Relaxed structures from a DFT study of these cases:
- an O vacancy with added F near the interface of amorphous HfO2 on amorphous Al2O3
- an O vacancy near the interface of amorphous HfO2 on amorphous Al2O3

They can include metastable forms and reference structures, such as a clean host or a free molecule. Learned potentials proposed many of the starting structures, and made any amorphous part.

A periodic cell (Al52FHf40O157, charge +1), relaxed in r2SCAN:
250
Lattice="11 0 0 0 11 0 0 0 23.3476" pbc="T T T"
Al 3.323 7.149 0.012
O 0.762 4.505 0.153
Hf 0.062 6.538 0.252
Hf 1.204 9.474 0.315
Hf 4.698 2.288 0.439
O 2.432 0.147 0.536
O 9.674 3.081 0.511
O 3.763 5.441 0.531
O 7.114 7.254 0.646
Hf 8.17 1.846 0.819
Hf 4.504 9.984 0.97
Hf 8.068 8.936 1.076
O 1.76 7.592 1.162
O 10.043 8.203 1.159
O 4.42 7.813 1.334
O 8.578 10.981 1.491
O 7.48 4.969 1.575
O 0.974 1.917 1.657
Hf 5.362 5.809 1.832
O 6.304 9.809 1.796
O 4.404 1.14 2.014
O 5.062 3.751 1.952
O 10.187 5.619 2.021
Hf 0.054 3.739 2.137
O 0.892 9.829 2.343
O 7.05 1.769 2.645
Hf 2.306 0.683 2.728
O 3.45 9.916 2.681
O 1.648 4.391 3.003
Hf 2.883 7.979 3.057
Hf 10.657 8.313 3.149
O 8.417 9.021 3.168
Hf 8.434 5.254 3.306
O 3.908 6.274 3.346
Hf 7.337 10.875 3.343
O 9.514 3.461 3.526
O 6.59 6.445 3.491
Hf 5.222 2.609 3.649
O 1.165 7.135 3.664
O 3.396 1.816 4.095
O 9.398 6.947 4.183
O 7.043 3.992 4.334
O 1.157 0.853 4.387
O 8.879 0.553 4.5
O 4.449 4.215 4.584
Hf 2.538 5.146 4.562
Hf 7.429 7.929 4.718
O 6.333 9.745 4.752
Hf 8.31 2.512 5.034
O 3.134 8.44 4.989
O 10.733 9.149 4.969
O 6.355 1.59 5.171
Hf 10.673 0.108 5.448
O 1.785 3.503 5.518
Hf 5.709 5.544 5.544
O 7.717 6.055 5.767
O 5.672 7.548 5.806
O 4.069 0.223 6.042
Hf 2.519 1.603 6.012
O 1.298 6.081 6.034
Hf 4.567 9.26 5.998
Hf 10.44 7.179 6.107
O 10.2 2.079 6.208
O 10.006 5.092 6.172
O 8.543 8.574 6.225
O 3.794 5.634 6.629
O 1.321 0.029 6.786
O 4.148 2.758 6.814
O 8.05 3.2 6.887
Hf 0.577 4.091 7
Hf 5.514 1.246 7.175
O 0.809 8.231 7.338
O 9.79 10.644 7.37
O 7.576 0.835 7.526
O 6.224 5.011 7.473
Hf 8.338 5.114 7.51
Hf 7.831 9.84 7.533
Hf 2.446 6.962 7.645
O 5.781 10.087 7.661
O 1.58 2.41 7.85
O 3.637 8.664 7.829
O 9.517 6.902 7.889
Hf 9.262 1.806 8.091
Hf 4.54 4.196 8.22
Hf 0.543 10.004 8.319
O 10.047 3.769 8.446
O 1.518 5.25 8.362
O 3.823 0.759 8.636
O 5.73 2.578 8.771
O 4.02 6 9.295
O 8.299 9.249 9.31
O 10.771 0.834 9.383
Hf 4.301 9.898 9.378
Hf 2.306 1.731 9.611
O 8.327 5.477 9.617
O 3.179 3.598 9.691
O 2.057 10.335 9.746
O 1.887 7.28 9.814
O 8.38 2.429 9.851
Hf 9.376 7.383 9.871
O 10.843 8.854 9.909
O 5.802 8.449 9.995
O 5.864 0.025 10.34
Hf 2.098 5.282 10.306
Hf 9.497 3.966 10.424
O 0.693 3.868 10.598
Hf 5.715 2.098 10.749
Hf 4.681 7.046 10.876
O 5.764 4.098 10.987
Hf 7.209 9.673 11.026
O 10.5 6.21 11.068
O 3.614 8.801 11.088
O 3.817 1.635 11.224
Hf 1.53 8.824 11.163
Hf 10.352 0.588 11.351
O 1.325 1.467 11.548
O 8.293 7.914 11.466
O 8.385 0.208 11.703
O 10.035 2.545 11.938
O 3.182 6.013 11.968
O 6.199 6.543 12.149
Al 0.716 3.165 12.228
Al 6.676 4.85 12.204
O 0.121 9.956 12.222
O 8.544 4.744 12.397
O 6.655 2.047 12.622
Al 2.825 1.295 12.698
Al 10.075 5.925 12.742
F 1.366 7.535 12.86
Al 7.458 7.519 13.031
O 6.794 9.218 12.99
O 0.323 4.735 13.17
Al 8.251 1.249 13.264
O 2.138 2.986 13.326
O 2.236 10.579 13.259
O 4.349 0.725 13.609
Al 2.88 6.606 13.65
O 9.979 0.681 13.666
O 8.975 6.841 13.807
O 6.576 4.475 13.942
O 3.618 8.235 13.982
Al 0.491 10.623 13.962
Al 5.764 1.58 14.126
Al 8.29 4.285 14.225
Al 3.676 10.102 14.261
O 8.711 2.642 14.355
O 7.117 0.474 14.515
O 4.419 5.862 14.462
Al 1.487 4.102 14.69
Al 6.866 9.729 14.707
O 6.708 7.404 14.764
O 0.945 1.181 14.966
Al 10.32 2.024 14.995
O 1.977 5.845 15.025
Al 4.922 7.568 15.034
Al 5.331 4.558 15.19
O 5.208 9.554 15.326
O 10.93 9.59 15.268
O 5.284 2.73 15.437
O 10.867 3.73 15.449
O 8.291 9.178 15.606
Al 8.335 7.283 15.711
O 8.493 5.129 15.784
O 3.195 10.896 15.787
O 2.482 3.241 15.97
Al 2.291 1.39 16.057
O 10.049 7.017 16.267
O 9.727 1.155 16.389
Al 9.355 10.375 16.417
Al 10.323 5.165 16.481
Al 0.101 8.404 16.554
O 4.311 7.299 16.67
Al 2.369 6.263 16.803
O 5.866 4.897 16.887
Al 4.396 10.308 17.02
Al 5.588 2.351 17.22
O 1.679 7.9 17.178
O 0.833 5.459 17.347
O 7.317 2.888 17.372
Al 7.653 4.777 17.369
O 7.444 7.048 17.403
O 5.428 0.667 17.526
Al 8.563 1.66 17.585
O 8.047 10.983 17.622
O 10.364 9.63 17.681
O 2.57 1.585 17.759
Al 2.579 3.42 17.782
Al 5.688 7.562 17.758
O 3.256 5.174 17.924
O 9.639 4.449 17.988
O 5.55 9.271 17.972
O 2.99 10.081 18.189
O 4.474 3.154 18.433
Al 4.956 4.963 18.491
Al 6.803 10.321 18.647
Al 2.17 8.66 18.697
O 1.213 3.532 18.961
Al 0.218 5.033 19.037
O 7.64 5.14 19.124
Al 2.725 0.512 19.25
O 9.173 2.074 19.157
O 5.396 6.582 19.163
Al 8.036 7.012 19.265
Al 10.73 10.363 19.255
O 0.888 0.637 19.523
O 9.744 6.962 19.537
O 7.608 8.884 19.455
Al 8.85 3.862 19.611
O 0.754 9.006 19.716
O 3.118 7.904 19.936
O 1.146 6.268 19.958
O 6.735 0.435 20.119
Al 1.027 2.292 20.202
O 2.778 1.978 20.315
O 5.372 4.448 20.293
Al 4.001 3.205 20.401
O 9.484 10.785 20.405
Al 8.296 1.287 20.545
Al 0.046 7.576 20.473
O 3.82 10.638 20.53
O 10.306 4.255 20.558
Al 2.721 6.303 20.776
O 7.876 3.055 20.892
Al 5.77 6.112 20.985
O 7.302 7.017 21.019
O 2.998 4.524 21.123
Al 4.018 8.884 21.141
Al 7.273 8.761 21.179
Al 5.311 0.314 21.27
O 5.097 2.249 21.434
O 5.688 9.386 21.571
Al 6.409 3.502 21.657
O 4.353 6.963 21.724
O 0.485 2.406 21.905
Al 9.562 10.637 22.15
O 0.11 8.105 22.193
O 8.496 1.018 22.329
Al 10.389 3.87 22.348
O 6.414 5.114 22.417
O 1.954 6.341 22.421
O 8.409 9.316 22.436
O 9.459 5.551 22.728
O 3.132 8.961 22.773
Al 2.514 4.556 22.896
O 0.099 10.96 22.9
O 5.179 0.398 23.049
O 2.829 2.791 23.232
Al 1.353 1.537 23.269
O 6.631 2.736 23.317
Al 7.792 5.749 23.324

A periodic cell (Al52FHf40O157, charge +1), relaxed in r2SCAN:
250
Lattice="11 0 0 0 11 0 0 0 23.3476" pbc="T T T"
Al 3.315 7.157 0.027
O 0.766 4.511 0.155
Hf 0.059 6.548 0.25
Hf 1.208 9.496 0.342
Hf 4.708 2.288 0.446
O 2.436 0.163 0.542
O 9.684 3.075 0.515
O 3.762 5.452 0.54
O 7.119 7.255 0.624
Hf 8.184 1.837 0.815
Hf 4.521 9.985 0.979
Hf 8.072 8.935 1.096
O 1.752 7.601 1.176
O 10.059 8.224 1.156
O 4.428 7.827 1.334
O 8.599 10.975 1.483
O 7.489 4.976 1.586
O 0.998 1.934 1.678
Hf 5.37 5.822 1.846
O 6.319 9.818 1.809
O 4.418 1.152 2.022
O 5.075 3.759 1.955
O 10.199 5.641 2.021
Hf 0.077 3.763 2.15
O 0.895 9.854 2.357
O 7.074 1.769 2.633
O 3.451 9.934 2.671
Hf 2.353 0.721 2.755
O 1.657 4.403 3.035
Hf 2.899 7.998 3.075
Hf 10.67 8.329 3.146
O 8.445 9.03 3.175
Hf 8.44 5.264 3.325
O 3.915 6.285 3.332
Hf 7.38 10.888 3.363
O 9.542 3.477 3.529
O 6.601 6.463 3.493
Hf 5.281 2.634 3.658
O 1.183 7.17 3.71
O 3.471 1.832 4.14
O 9.421 6.962 4.186
O 7.081 3.978 4.34
O 1.245 0.87 4.431
O 8.95 0.559 4.488
O 4.496 4.226 4.61
Hf 2.594 5.161 4.587
Hf 7.456 7.933 4.734
O 6.351 9.757 4.738
Hf 8.374 2.514 5.04
O 3.197 8.512 4.978
O 10.769 9.161 4.975
O 6.43 1.576 5.164
Hf 10.751 0.117 5.457
O 1.879 3.526 5.566
Hf 5.712 5.553 5.624
O 7.739 6.054 5.756
O 5.741 7.584 5.861
Hf 4.629 9.288 6.015
O 4.157 0.269 6.091
Hf 2.611 1.646 6.089
O 10.049 5.092 6.122
O 1.327 6.059 6.05
Hf 10.52 7.188 6.078
O 10.271 2.087 6.174
O 8.571 8.61 6.225
O 3.808 5.846 6.482
O 1.403 0.042 6.818
O 8.088 3.182 6.903
O 4.312 2.83 6.999
Hf 0.628 4.154 7.017
Hf 5.636 1.262 7.17
O 0.913 8.217 7.309
O 9.883 10.63 7.397
O 7.71 0.827 7.5
O 6.26 5.02 7.52
Hf 8.408 5.117 7.478
Hf 2.561 6.953 7.624
Hf 7.9 9.839 7.574
O 5.856 10.127 7.696
O 1.586 2.455 7.838
O 3.683 8.699 7.849
O 9.587 6.929 7.853
Hf 9.409 1.803 8.063
Hf 0.617 9.952 8.317
O 10.055 3.811 8.411
O 1.456 5.395 8.428
Hf 4.849 4.059 8.604
O 3.835 0.81 8.68
O 5.973 2.385 8.911
O 4.057 5.939 9.306
O 10.982 0.836 9.363
O 8.373 9.237 9.364
Hf 4.299 9.957 9.395
O 8.362 5.49 9.534
Hf 2.192 1.705 9.616
O 3.155 3.551 9.697
O 2.095 10.345 9.747
Hf 9.422 7.345 9.846
O 10.979 8.711 9.889
O 8.828 2.181 9.981
O 5.78 8.443 10.015
O 2.209 7.352 10.064
Hf 2.131 5.257 10.305
O 5.866 10.959 10.402
O 0.761 3.78 10.55
Hf 9.551 4.039 10.491
O 5.594 4.004 10.784
Hf 5.587 1.911 10.863
Hf 4.49 7.179 10.871
O 10.538 6.048 10.979
Hf 7.239 9.602 11.063
O 3.664 9.03 11.238
Hf 10.171 0.849 11.278
O 3.707 1.514 11.256
Hf 1.552 9.022 11.253
O 8.358 7.846 11.493
O 1.268 1.451 11.599
O 8.24 0.263 11.765
O 8.24 4.441 12.035
Al 6.503 4.76 12.044
O 6.082 6.497 12.048
O 10.136 2.696 12.108
O 3.138 5.97 12.071
O 10.966 10.125 12.084
Al 0.837 3.185 12.225
Al 2.726 1.221 12.735
O 6.451 2.058 12.692
Al 10.592 6.2 12.737
F 0.748 7.556 12.825
Al 7.446 7.326 12.974
O 6.819 9.089 12.996
O 0.585 4.797 13.104
O 2.123 10.405 13.18
Al 8.108 1.313 13.324
O 2.222 2.945 13.346
O 9.001 6.314 13.569
O 4.207 0.648 13.679
O 9.806 0.71 13.69
O 6.576 4.56 13.837
Al 3.036 6.416 13.76
Al 0.322 10.652 13.857
Al 8.35 4.511 13.976
O 3.532 8.124 14.012
Al 5.612 1.531 14.198
O 8.62 2.785 14.298
Al 3.56 9.985 14.254
O 7.01 0.463 14.527
O 4.489 5.844 14.576
Al 1.504 4.052 14.688
Al 6.843 9.705 14.665
O 0.882 1.181 14.848
O 6.763 7.304 14.752
Al 10.213 2.087 14.909
O 1.996 5.792 15.063
Al 4.947 7.572 15.079
Al 5.474 4.56 15.186
O 10.838 9.605 15.199
O 10.823 3.781 15.342
O 5.175 9.481 15.274
O 5.249 2.781 15.414
O 8.233 9.167 15.62
O 8.412 5.168 15.799
O 3.04 10.743 15.781
Al 8.213 7.288 15.898
Al 2.189 1.3 16.04
O 2.397 3.158 15.985
O 9.989 7.049 16.188
O 9.674 1.191 16.336
Al 10.235 5.153 16.433
Al 9.331 10.396 16.361
Al 0.064 8.429 16.5
O 4.329 7.356 16.715
Al 2.269 6.225 16.828
O 5.884 4.872 16.917
Al 4.333 10.277 17.014
O 1.632 7.891 17.149
Al 5.525 2.366 17.186
O 5.295 0.698 17.306
O 0.723 5.473 17.338
O 7.265 2.822 17.388
Al 7.664 4.635 17.363
O 7.378 7.156 17.498
Al 8.544 1.639 17.584
O 10.36 9.668 17.631
O 8.033 10.962 17.619
O 2.495 1.516 17.746
Al 2.55 3.353 17.78
O 9.583 4.354 17.934
O 3.208 5.149 17.889
Al 5.637 7.616 17.85
O 5.544 9.334 18.034
O 2.965 10.048 18.215
O 4.418 3.141 18.421
Al 4.915 4.961 18.472
Al 2.126 8.63 18.69
Al 6.892 10.24 18.712
O 1.175 3.524 18.942
Al 0.172 5.034 19.033
O 7.638 5.115 19.098
O 9.164 2.04 19.155
O 5.334 6.567 19.196
Al 10.704 10.355 19.24
Al 2.694 0.488 19.262
Al 8.031 6.957 19.289
O 9.754 6.858 19.502
O 7.664 8.844 19.519
O 0.864 0.616 19.557
Al 8.836 3.827 19.609
O 0.693 8.97 19.677
O 1.145 6.247 19.948
O 3.082 7.908 19.948
O 6.721 0.425 20.096
Al 1.003 2.292 20.2
O 2.757 1.982 20.289
O 5.368 4.423 20.277
Al 3.986 3.198 20.402
O 9.461 10.76 20.399
Al 8.285 1.268 20.547
O 10.289 4.229 20.549
Al 0.025 7.54 20.463
O 3.798 10.639 20.545
Al 2.71 6.304 20.787
O 7.857 3.032 20.879
Al 5.737 6.083 20.998
O 7.287 6.969 21.023
O 2.998 4.527 21.129
Al 3.996 8.885 21.148
Al 7.264 8.71 21.232
Al 5.301 0.305 21.266
O 5.084 2.234 21.427
O 5.68 9.372 21.551
Al 6.399 3.482 21.653
O 4.339 6.964 21.73
O 0.492 2.411 21.913
Al 9.561 10.617 22.147
O 0.077 8.085 22.171
O 8.497 1.003 22.321
Al 10.392 3.869 22.357
O 6.396 5.091 22.424
O 1.949 6.349 22.428
O 8.404 9.302 22.451
O 9.455 5.539 22.724
O 3.126 8.966 22.782
Al 2.519 4.564 22.907
O 0.097 10.954 22.895
O 5.186 0.392 23.047
O 2.841 2.8 23.235
Al 1.363 1.552 23.285
O 6.638 2.721 23.309
Al 7.786 5.733 23.326

A periodic cell (Al52FHf40O157, net moment 1 μB), relaxed in r2SCAN:
250
Lattice="11 0 0 0 11 0 0 0 23.3476" pbc="T T T"
O 0.769 4.514 0.142
Hf 0.049 6.556 0.204
Hf 4.711 2.278 0.435
Hf 1.314 9.441 0.424
O 9.704 3.067 0.526
O 3.763 5.449 0.513
O 7.157 7.263 0.583
O 2.498 0.166 0.656
Hf 8.206 1.837 0.832
Hf 4.413 9.982 1.04
O 10.108 8.269 1.15
Hf 8.063 8.945 1.095
O 1.74 7.48 1.153
O 4.415 7.839 1.316
O 8.622 10.985 1.504
O 7.478 4.976 1.587
O 1.003 1.931 1.707
O 6.32 9.834 1.782
O 5.079 3.785 1.93
Hf 5.299 5.839 1.889
O 10.188 5.668 2.022
O 4.461 1.241 2.07
Hf 0.084 3.771 2.139
O 1.062 9.698 2.483
O 7.119 1.799 2.669
Hf 2.427 0.752 2.824
O 3.639 10.06 2.939
O 1.667 4.397 3.02
Hf 2.828 8.14 2.985
Hf 10.672 8.231 3.146
O 8.427 9.012 3.168
Hf 8.426 5.266 3.308
O 3.861 6.364 3.299
Hf 7.353 10.881 3.335
O 9.54 3.486 3.521
O 6.588 6.473 3.501
Hf 5.282 2.691 3.652
O 1.191 7.095 3.706
O 3.468 1.917 4.174
O 9.393 6.951 4.209
O 7.077 3.996 4.341
O 1.244 0.892 4.449
O 8.927 0.54 4.493
Hf 2.541 5.287 4.531
O 4.486 4.314 4.551
Hf 7.43 7.947 4.735
O 6.337 9.774 4.736
Hf 8.364 2.506 5.012
O 3.123 8.463 5.007
O 10.758 9.137 4.962
O 6.399 1.609 5.176
Hf 10.738 0.102 5.442
O 1.866 3.604 5.564
Hf 5.683 5.585 5.628
O 7.705 6.09 5.79
O 5.7 7.613 5.849
Hf 4.563 9.316 5.945
O 4.107 0.302 6.094
Hf 2.576 1.71 6.086
O 10.03 5.123 6.132
O 1.297 6.112 6.066
Hf 10.482 7.226 6.098
O 10.247 2.079 6.15
O 8.552 8.63 6.226
O 3.788 5.846 6.501
O 1.376 0.074 6.829
O 8.085 3.196 6.882
O 4.285 2.863 6.984
Hf 0.625 4.211 7.012
Hf 5.609 1.284 7.148
O 0.876 8.248 7.327
O 9.857 10.646 7.389
O 7.683 0.847 7.504
O 6.242 5.033 7.527
Hf 8.385 5.128 7.475
Hf 2.548 6.993 7.592
Hf 7.863 9.86 7.566
O 5.821 10.152 7.677
O 1.564 2.498 7.837
O 3.657 8.733 7.831
O 9.554 6.951 7.867
Hf 9.39 1.825 8.036
Hf 0.593 9.985 8.316
O 10.044 3.827 8.404
O 1.441 5.448 8.437
Hf 4.817 4.088 8.585
O 3.815 0.846 8.686
O 5.945 2.416 8.892
O 4.034 5.971 9.311
O 10.968 0.862 9.357
O 8.353 9.259 9.357
Hf 4.286 9.982 9.367
O 8.35 5.5 9.539
Hf 2.172 1.732 9.61
O 3.137 3.577 9.701
O 2.082 10.369 9.743
Hf 9.415 7.368 9.847
O 10.963 8.734 9.898
O 8.814 2.196 9.971
O 5.765 8.461 10.004
O 2.2 7.381 10.116
Hf 2.115 5.283 10.307
O 5.858 10.982 10.385
O 0.749 3.792 10.542
Hf 9.54 4.051 10.475
Hf 5.567 1.936 10.843
O 5.581 4.024 10.778
Hf 4.465 7.21 10.871
O 10.534 6.064 10.973
Hf 7.218 9.618 11.05
O 3.664 9.072 11.235
Hf 10.154 0.864 11.265
O 3.692 1.537 11.257
Hf 1.548 9.054 11.253
O 8.346 7.866 11.49
O 1.253 1.462 11.595
O 8.228 0.274 11.758
O 8.231 4.454 12.027
Al 6.495 4.785 12.028
O 6.07 6.52 12.043
O 10.122 2.706 12.103
O 3.141 5.966 12.078
O 10.947 10.143 12.084
Al 0.822 3.197 12.216
Al 2.711 1.232 12.727
O 6.434 2.063 12.679
Al 10.587 6.214 12.73
F 0.735 7.571 12.832
Al 7.435 7.343 12.967
O 6.807 9.104 12.992
O 0.575 4.808 13.095
O 2.111 10.408 13.165
Al 8.092 1.325 13.312
O 2.208 2.952 13.338
O 8.994 6.327 13.561
O 4.186 0.659 13.682
O 9.788 0.717 13.69
O 6.57 4.582 13.822
Al 3.038 6.418 13.761
Al 0.306 10.659 13.848
Al 8.342 4.519 13.957
O 3.531 8.128 14.007
Al 5.599 1.538 14.188
Al 3.547 9.987 14.241
O 8.606 2.794 14.289
O 7 0.475 14.517
O 4.487 5.858 14.589
Al 1.499 4.045 14.68
O 6.764 7.313 14.746
Al 6.843 9.718 14.66
O 0.875 1.179 14.837
Al 10.199 2.087 14.901
O 1.992 5.783 15.054
Al 4.951 7.585 15.079
Al 5.482 4.576 15.177
O 10.833 9.608 15.193
O 10.817 3.776 15.322
O 5.175 9.49 15.265
O 5.248 2.803 15.389
O 8.233 9.173 15.611
O 8.408 5.169 15.787
O 3.018 10.715 15.771
Al 8.216 7.288 15.888
Al 2.186 1.282 16.031
O 2.388 3.146 15.977
O 9.993 7.046 16.172
O 9.668 1.191 16.33
Al 10.223 5.139 16.418
Al 9.334 10.395 16.359
Al 0.067 8.427 16.489
O 4.36 7.393 16.721
Al 2.241 6.2 16.82
O 5.898 4.87 16.908
Al 4.349 10.258 16.991
O 1.635 7.875 17.126
O 5.269 0.708 17.218
Al 5.521 2.367 17.156
O 0.708 5.448 17.323
O 7.261 2.805 17.38
Al 7.675 4.611 17.356
O 7.399 7.161 17.496
Al 8.545 1.63 17.59
O 10.369 9.667 17.626
O 8.039 10.953 17.622
O 2.495 1.499 17.733
Al 2.555 3.334 17.774
O 9.572 4.308 17.903
O 3.213 5.145 17.862
Al 5.664 7.628 17.856
O 5.586 9.352 18.045
O 2.985 10.031 18.195
O 4.419 3.136 18.395
Al 4.921 4.957 18.456
Al 2.153 8.609 18.665
Al 6.951 10.208 18.75
O 1.18 3.509 18.934
Al 0.171 5.023 19.026
O 7.657 5.097 19.089
O 9.179 2.016 19.157
O 5.36 6.555 19.181
Al 10.733 10.339 19.243
Al 2.718 0.472 19.25
Al 8.064 6.932 19.278
O 9.797 6.789 19.439
O 7.748 8.823 19.527
O 0.893 0.599 19.556
Al 8.848 3.803 19.604
O 0.715 8.94 19.648
O 1.185 6.229 19.898
O 3.122 7.885 19.905
O 6.766 0.409 20.114
Al 1.028 2.278 20.205
O 5.387 4.404 20.248
O 2.782 1.971 20.269
Al 4.011 3.182 20.39
Al 0.045 7.502 20.419
O 9.518 10.748 20.426
O 10.302 4.219 20.536
O 3.826 10.627 20.515
Al 8.332 1.243 20.574
Al 2.74 6.287 20.758
O 7.886 3.01 20.885
Al 5.766 6.063 20.981
O 7.318 6.952 21.003
O 3.019 4.507 21.109
Al 4.026 8.866 21.116
Al 7.313 8.692 21.242
Al 5.318 0.275 21.275
O 5.111 2.214 21.407
O 5.717 9.356 21.486
Al 6.421 3.456 21.647
O 4.365 6.943 21.703
O 0.505 2.401 21.914
O 0.014 8.022 22.112
Al 9.651 10.606 22.184
O 8.578 1 22.344
Al 10.397 3.855 22.355
O 6.416 5.065 22.395
O 1.957 6.336 22.376
O 8.435 9.324 22.457
O 9.439 5.49 22.719
O 3.117 8.938 22.702
Al 2.519 4.554 22.887
O 0.198 10.955 22.94
O 5.123 0.363 23.049
O 2.841 2.787 23.227
Al 1.356 1.514 23.32
O 6.651 2.686 23.303
Al 7.78 5.713 23.33
Al 3.317 7.146 23.343
